Task: estimate the SevenNet-0 (machine-learned potential) result for cubic Ag1 Cd1 Mg2 (Fm-3m).
Answer: single-crystal elastic constant C11 48.71 GPa, single-crystal elastic constant C12 49.74 GPa and single-crystal elastic constant C44 17.26 GPa

Task: estimate the GFN1-xTB (tight binding) result for cubic ordered BeSe0.75S0.25 (P-43m) (under biaxial strain of -3% in the (111) plane, other dimensions fixed).
Answer: strain-induced change in total energy 24.34 meV/atom and average of the two in-plane principal stresses (tension taken as positive) -8.520 GPa